Computed values

formula	system	theory	remark	0 K bond dissociation energy [eV]
the gas-phase dissociation RhCl2(NH2) → RhCl(NH2) + Cl	-	r²SCAN-D4//ωB97X-D3(BJ)	not checked against measurements; a ground state's spin is unsure	3.19
the gas-phase dissociation C2H3Cl → CHCl + CH2	parent molecule: chloroethylene	ωB97M-V//ωB97X-D3(BJ)	not checked against measurements; a ground state's spin is unsure	7.02
gas-phase dissociation TiEtCl3 → TiCl3 + C2H5	-	B2GP-PLYP-D3(BJ)//ωB97X-D3(BJ)	not checked against measurements	2.24
gas-phase dissociation HfCp(OH)3 → Hf(OH)3 + Cp	-	ωB97M-V//ωB97X-D3(BJ)	not checked against measurements	4.18
dissociation of MoO2FCl into MoOFCl and O in the gas phase	-	CCSD(T)//ωB97X-D3(BJ)	not checked against measurements; some of this molecule's thresholds have a large triples correction	6.28
the gas-phase dissociation BClI → BI + Cl	-	ωB97M-V//ωB97X-D3(BJ)	not checked against measurements	3.67
dissociation of PbF3 into PbF2 and F in the gas phase	-	r²SCAN-D4//ωB97X-D3(BJ)	not checked against measurements	1.72
dissociation of BFCl into BCl and F in the gas phase	-	ωB97M-V//ωB97X-D3(BJ)	not checked against measurements	5.30